Calculated properties

| Formula | Symmetry | Method | E$_{form}$ [eV/atom] |
|---|---|---|---|
| Zn$_4$NiCuGa$_2$ | P4/mmm | HSE06 | -0.04 |
| Sc$_2$CoAgAl$_4$ | Amm2 | r2SCAN | -0.45 |